## monoclinic Sn3Sr2BaO6 in C2, on the lattice of BaSr2Co3O6
HSE06 hybrid DFT results
remark: doubtful: the gap is so narrow that the bands may be crossed or inverted
computed smallest direct gap: 0.021 eV

## MgO in Fm-3m
DFT (PBE) results
volumetric mass density: 3.495 g/cc
average distance from each atom to its closest neighbor: 2.123 Å
length of lattice vector a: 4.247 Å
mean O-site bond distance (CN = 6): 2.123 Å
expt.: density = 3.58 g/cm³ (periclase, 298 K), a = 4.211 Å (fcc, 298 K)

## trigonal MoZrCN in P3m1
SCAN results
remark: doubtful: it includes the strain energy of another functional's geometry
E_form: -0.51 eV per atom

## Cr3Se4, sheet
PW91 results
density of states within about 0.2 eV of the Fermi energy: 0.514 states/eV per atom
spin polarization around the Fermi energy: 81.94 %
maximum local spin moment: 3.484 Bohr magnetons

## monoclinic Al5GaP5N in Cm
DFT (PBE) results
mean N-site bond distance (CN = 4): 2.064 Å

## orthorhombic AlIn2GaAs2Bi2 in Pmm2
PET-MAD-S 1.6 (machine-learned potential) results
remark: without LO-TO splitting
highest phonon wavenumber at q = 0 (without LO–TO splitting): 307 cm⁻¹

## orthorhombic NbTiO4 in Pmma, -0.75% uniaxial strain along [010]
SCAN results
remark: doubtful: the average over energy may be far from the value at the Fermi level itself, and can even change the other way
density of states within about 0.4 eV of the Fermi energy: 0.597 states/eV per atom

## tetragonal HfAl2PbO6 in P4/mmm
RPBE results
computed bandgap energy: 2.22 eV

## monoclinic Al5PAs4 in Cm
r2SCAN+D4 results
hole effective mass (harmonic mean over directions): 0.290 mₑ

## tetragonal Hf2LaKO6 in P4/mmm, at 6 GPa
PBEsol+D3(BJ)-ATM results
volume per atom: 13.1 A^3/atom

## CoPtPdNi in Pmmm
DFT (PBEsol) results
density of states within about 0.2 eV of the Fermi energy: 1.474 states/eV per atom
Fermi-surface average of v_F: 2.651 10⁵ m/s
spin polarization around the Fermi energy: -70.51 %
maximum local spin moment: 1.974 Bohr magnetons

## cubic InAu2Ag in F-43m
r2SCAN meta-GGA results
remark: without LO-TO splitting
highest phonon wavenumber at q = 0 (without LO–TO splitting): 128 cm⁻¹

## Sn2SSe3, nanosheet
DFT (PBEsol) results
remark: doubtful
valence band maximum below the vacuum level: 5.99 eV

## trigonal Sn3Ge2Si in P3m1
DFT (PBEsol) results
density of states within about 0.2 eV of the Fermi energy: 0.143 states/eV per atom

## trigonal Al2Ga in P-3m1, -2.4% biaxial strain in the (0001) plane
DFT-LDA results
remark: doubtful: the k-mesh, or the interpolation on it, may be too coarse
⟨σ_∥⟩ (tension positive): -2.782 GPa

## orthorhombic Ta2LiRbO6 in Pmm2, +1% uniaxial strain along [100]
DFT (PBEsol) results
remark: doubtful
hole effective mass (harmonic mean over directions): 1.730 mₑ

## tetragonal AlNb in P4/mmm
PET-OMat-S (machine-learned potential) results
E_form: -0.29 eV per atom

## tetragonal WTiTe8 in P422, -1.2% biaxial strain in the (001) plane
DFT (PBEsol) results
volume per atom: 27.4 A^3/atom

## W2MoO9 in Cmmm, +2% uniaxial strain along [100]
DFT (PBE) results
computed smallest direct gap: 0.906 eV

## tetragonal HfGe2SnO8 in P-4m2
DFT (PBE) results
electron band mass: 0.19 mₑ

## monoclinic Mo5W3 in P2/m
r2SCAN meta-GGA results
computed bandgap energy: 0.00 eV

## rock-salt NbC in Fm-3m, on the lattice of NbN
revPBE results
computed bandgap energy: 0.00 eV
expt.: unstrained NbC (NaCl type, Fm-3m): band gap = 0 eV (a metal, no gap)

## ZrTi3Si2Ge2 in Pmm2
DFT (PBEsol) results
density of states within about 0.2 eV of the Fermi energy: 0.482 states/eV per atom

## tetragonal Cd2SSe in P4/mmm
rev-vdW-DF2 results
remark: doubtful
density of states within about 0.4 eV of the Fermi energy: 0.130 states/eV per atom

## tetragonal GeSi3 in P-4m2, +2% biaxial strain in the (100) plane, other dimensions held
GW (G₀W₀@PBE) results
computed smallest direct gap: 1.042 eV

## hexagonal NbAs in P6_3/mmc
DFT (PBE) results
remark: doubtful: it includes the strain energy of another functional's geometry
E_form: -0.43 eV per atom

## trigonal ZnHgS2 in P3m1, -3% biaxial strain in the (0001) plane
vdW-DF2 results
computed bandgap energy: 0.00 eV

## LuMn4Al8 in I4/mmm, at 2 GPa
MACE-MPA-0 (machine-learned potential) results
volume per atom: 14.5 A^3/atom

## monoclinic Pb2SiSe4 in P2_1/c
HSE06@PBE results
computed smallest direct gap: 2.026 eV

## hexagonal V3MnLi2O8 in P6_3mc
DFT (PBEsol) results
net magnetization: 0.57 Bohr magnetons per atom

## tetragonal InScN2 in P4/mmm, +0.5% uniaxial strain along [110]
DFT (PBEsol) results
remark: without LO-TO splitting
highest phonon wavenumber at q = 0 (without LO–TO splitting): 510 cm⁻¹

## trigonal Nb2SnBa3O9 in P-3m1, +0.75% shear strain between [11-20] and [1-100]
DFT (PBEsol) results
remark: doubtful
electron band mass: 1.17 mₑ